* Sn<sub>5</sub>HgSe<sub>6</sub> (0 1 0) (C2/m), slab thickness = 6.3 Å: optPBE-vdW density of states within about 0.2 eV of the Fermi level 0.303 states/eV per atom
* Ti<sub>2</sub>IrGe<sub>2</sub> (1 0 1) (P4/mnc), slab thickness = 9.6 Å: HSE06 hybrid DFT work function 4.6 eV
* TaVWMo (Cmmm): DFT (PBEsol) volume 15 Å³/atom
* Ca<sub>3</sub>Ir<sub>2</sub>Si<sub>4</sub> (C2/m), neutral antisite Ir on the Ca sublattice (Ir<sub>Ca</sub>) (15-fold site), 27-atom cell, chemical potentials of the pure elements: HSE06 hybrid DFT (remark: doubtful: it includes the strain energy of another functional's geometry) formation energy 1.9 eV
* Ti<sub>3</sub>SiO<sub>8</sub> (Pm), substitutional Hf impurity at the Ti site (Hf<sub>Ti</sub>) (site 3 of 3), 1-in-6 replacement: HSE06 hybrid DFT calculated widest gap near the Fermi level 4.344 eV, calculated gap between filled and empty levels 4.344 eV
* CaMgLa<sub>2</sub> (P4mm), neutral antisite Ca on the Mg sublattice (Ca<sub>Mg</sub>), 32-atom cell, chemical potentials of the pure elements: HSE06 hybrid DFT (remark: doubtful: it includes the strain energy of another functional's geometry) formation energy 0.5 eV
* TiNb<sub>5</sub>Co<sub>4</sub>Ni<sub>2</sub> (Imm2): r2SCAN meta-GGA (remark: doubtful: the cell and its end members may not have kept one structure) energy of mixing from TiNb5Co6 and TiNb5Ni6 in the Immm structure 5.692 meV/atom
* ScAu2Zn (Fm-3m): LDA+SOC density of states within about 0.4 eV of the Fermi level 0.440 states/eV per atom
* BaAu<sub>2</sub>AlSn (Cmme), substitutional Si impurity at the Sn site (Si<sub>Sn</sub>), 1-in-6 replacement: HSE06 hybrid DFT density of states within about 0.4 eV of the Fermi level 0.390 states/eV per atom
* Pt<sub>2</sub>Ag<sub>3</sub> (10-11) (R-3m), slab thickness = 7.2 Å: optB88-vdW (remark: doubtful: it includes the strain energy of another functional's geometry) surface energy 1.5 J/m2
* ordered Ta<sub>0.5</sub>Nb<sub>0.5</sub>Ge<sub>2</sub> (C2/m): HSE12+SOC calculated band gap 0.0 eV
* Pt<sub>2</sub>Zn<sub>4</sub>AlSi (11-20) (P-6m2), slab thickness = 8.4 Å: EV93 density of states within about 0.2 eV of the Fermi level 0.240 states/eV per atom
* LaYGa<sub>2</sub>Al<sub>2</sub> (P-3m1): r²SCAN+SOC density of states within about 0.2 eV of the Fermi level 0.468 states/eV per atom
* Na<sub>2</sub>CdSnCl<sub>6</sub> (R3), substitutional S impurity at the Cl site (S<sub>Cl</sub>) (site 1 of 2), 1-in-24 replacement: ωB97X calculated gap between filled and empty levels 5.587 eV, net spin moment of the cell 1 μB, largest spin moment on one atom 0.293 μB
* YCoGa<sub>5</sub> (P4/mmm), substitutional Fe impurity at the Co site (Fe<sub>Co</sub>), 1-in-4 replacement: DFT-LDA density of states within about 0.4 eV of the Fermi level 0.346 states/eV per atom
* ordered Mg<sub>0.25</sub>Cd<sub>0.125</sub>Zn<sub>0.625</sub>O (P3m1): DD-RSH-CAM calculated widest gap near the Fermi level 2.990 eV, calculated gap between filled and empty levels 2.990 eV
* Sn2Si5CGe6 (P1): r2SCAN meta-GGA lattice constant a 5.550 Å, lattice constant b 6.730 Å, lattice constant c 8.775 Å
* Ir<sub>5</sub>Rh<sub>2</sub>Co<sub>7</sub> (P3m1), substitutional Pt impurity at the Co site (Pt<sub>Co</sub>) (site 6 of 7), 4.76% Pt substitution: SCAN+rVV10 density of states within about 0.4 eV of the Fermi level 0.964 states/eV per atom, spin polarisation near the Fermi level -21.23 %, net spin moment of the cell 45.9 μB, largest spin moment on one atom 2.136 μB
* Ag<sub>3</sub>Cu (1 0 0) (P4/nmm), slab thickness = 7.1 Å: r2SCAN meta-GGA density of states within about 0.2 eV of the Fermi level 0.285 states/eV per atom
* Zr<sub>2</sub>Pd<sub>9</sub>Ga (P4/mmm): r²SCAN+SOC density of states within about 0.4 eV of the Fermi level 0.306 states/eV per atom
* Rb<sub>2</sub>Hg<sub>2</sub>SnI<sub>4</sub> (1 0 1) (I4/mmm), slab thickness = 12.5 Å: r2SCAN meta-GGA surface energy 0.1 J/m2
* AgCuAlInTe<sub>4</sub> (I-4): r2SCAN meta-GGA elastic Debye temperature 199.4 K
* LiYbCu<sub>2</sub>P<sub>2</sub> (10-10) (P-3m1), slab thickness = 13.6 Å: DFT (PBEsol) density of states within about 0.2 eV of the Fermi level 1.103 states/eV per atom
* orthorhombic tin monosulfide (Pnma), substitutional Ca impurity at the Sn site (Ca<sub>Sn</sub>), 1-in-16 replacement: DFT (PBEsol) substitution energy -2.9 eV